{"compound": "CsTlO(CO3)", "space_group": "P-6", "method": "r²SCAN", "r2SCAN high-frequency relative permittivity": 4.16}
{"compound": "GaPSi", "space_group": "Imm2, No. 44", "method": "r²SCAN", "r2SCAN high-frequency relative permittivity": 10.73}
{"compound": "HMoO5TlZn", "space_group": "Pnma, No. 62", "method": "r²SCAN", "r2SCAN high-frequency relative permittivity": 4.14}
{"compound": "IMgSbSe2", "space_group": "C2/m, No. 12", "method": "r²SCAN", "r2SCAN high-frequency relative permittivity": 8.08}
{"compound": "Cd2ClP", "space_group": "I-42d, No. 122", "method": "r²SCAN", "r2SCAN high-frequency relative permittivity": 5.64}
{"compound": "Cs2CdF4", "space_group": "I4/mmm", "method": "r²SCAN", "r2SCAN high-frequency relative permittivity": 2.37}
{"compound": "ClLaO5Te2", "space_group": "Amm2, No. 38", "method": "r²SCAN", "r2SCAN high-frequency relative permittivity": 4.54}
{"compound": "Bi2InPSe3", "space_group": "P3m1, No. 156", "method": "r²SCAN", "r2SCAN high-frequency relative permittivity": 19.01}
{"compound": "CdO6SnTe", "space_group": "P312, No. 149", "method": "r²SCAN", "r2SCAN high-frequency relative permittivity": 3.78}
{"compound": "Br3Cu2Li", "space_group": "Imm2, No. 44", "method": "r²SCAN", "r2SCAN high-frequency relative permittivity": 3.97}
{"compound": "orthorhombic S3Sb2", "expt.": "electronic permittivity = 7.2 (in the basal plane, 320 K, infrared reflectance)", "method": "r²SCAN", "r2SCAN high-frequency relative permittivity": 11.20}
{"compound": "Ga2Ge2O8Sr", "space_group": "P21/c, No. 14", "method": "r²SCAN", "r2SCAN high-frequency relative permittivity": 2.89}
{"compound": "CdLiO2Rb", "space_group": "C2/m, No. 12", "method": "r²SCAN", "r2SCAN high-frequency relative permittivity": 3.53}
{"compound": "HfLi4N4Ti", "space_group": "P2/m, No. 10", "method": "r²SCAN", "r2SCAN high-frequency relative permittivity": 7.70}
{"compound": "KNaPdTe2", "space_group": "Cmc21, No. 36", "method": "r²SCAN", "r2SCAN high-frequency relative permittivity": 7.64}
{"compound": "Sr2BiSbO6", "space_group": "R-3", "method": "r²SCAN", "r2SCAN high-frequency relative permittivity": 4.60}
{"compound": "ClCsF", "space_group": "I4/mmm, No. 139", "method": "r²SCAN", "r2SCAN high-frequency relative permittivity": 2.63}
{"compound": "Br2Pb", "space_group": "Fm-3m, No. 225", "method": "r²SCAN", "r2SCAN high-frequency relative permittivity": 5.13}
{"compound": "GeLaO6Ta", "space_group": "P312, No. 149", "method": "r²SCAN", "r2SCAN high-frequency relative permittivity": 4.05}
{"compound": "AlCuP4Sn2", "space_group": "I-4, No. 82", "method": "r²SCAN", "r2SCAN high-frequency relative permittivity": 11.81}
{"compound": "Pb2BeO3", "space_group": "R32", "method": "r²SCAN", "r2SCAN high-frequency relative permittivity": 3.88}
{"compound": "SrCaO2", "space_group": "R-3m", "method": "r²SCAN", "r2SCAN high-frequency relative permittivity": 3.54}
{"compound": "Ba2H3IO3", "space_group": "P-62m, No. 189", "method": "r²SCAN", "r2SCAN high-frequency relative permittivity": 3.35}
{"compound": "AgBi2O4Rb", "space_group": "C2/m, No. 12", "method": "r²SCAN", "r2SCAN high-frequency relative permittivity": 4.31}
{"compound": "F6Pb2Ra", "space_group": "Immm, No. 71", "method": "r²SCAN", "r2SCAN high-frequency relative permittivity": 2.87}
{"compound": "B2F2O3Sn", "space_group": "P31m, No. 157", "method": "r²SCAN", "r2SCAN high-frequency relative permittivity": 3.32}
{"compound": "HNSr2", "space_group": "R-3m, No. 166", "method": "r²SCAN", "r2SCAN high-frequency relative permittivity": 5.08}
{"compound": "CaGa2SiO6", "space_group": "C2", "method": "r²SCAN", "r2SCAN high-frequency relative permittivity": 3.30}
{"compound": "Bi2NbO8Ta", "space_group": "C2, No. 5", "method": "r²SCAN", "r2SCAN high-frequency relative permittivity": 6.02}
{"compound": "ordered CsI2.5Br0.5", "space_group": "Cm, No. 8", "method": "r²SCAN", "r2SCAN high-frequency relative permittivity": 4.16}
{"compound": "AgCl5Li4", "space_group": "R-3m, No. 166", "method": "r²SCAN", "r2SCAN high-frequency relative permittivity": 3.14}
{"compound": "K2CuP", "space_group": "Cmcm", "method": "r²SCAN", "r2SCAN high-frequency relative permittivity": 5.79}